Simulation summary

compound	symmetry	functional	result
Ru3Nb2Ta	Pmma	r2SCAN	net magnetic moment μ 0.00 μB/atom
CsTlHfF6	P312	r2SCAN	occupation n_5p per Cs atom 6.0; occupied Cs 5p band center relative to the valence band maximum -5.27 eV; occupation n_6s per Tl atom 1.9; occupied Tl 6s band center relative to the valence band maximum -1.44 eV; occupation n_6p per Tl atom 0.3; occupied Tl 6p band center relative to the valence band maximum -2.69 eV
ZnNiSnO(PO4)2	Pnma	r2SCAN+U shifted to the HSE06 gap	photon energy at which the direct absorption coefficient reaches 1 μm⁻¹ 5.73 eV; theoretical offset of the absorption onset above the band gap 1.43 eV; photon energy at which the direct absorption coefficient reaches 10 μm⁻¹ 6.31 eV; direct contribution to the absorption coefficient at 589 nm 0.00 per μm; ideal solar cell efficiency for a 0.5 μm thick absorber with direct absorption only 0.0 %
Ba6As3Br2Cl	P-3m1	r2SCAN+rVV10	theoretical lowest direct bandgap 1.32 eV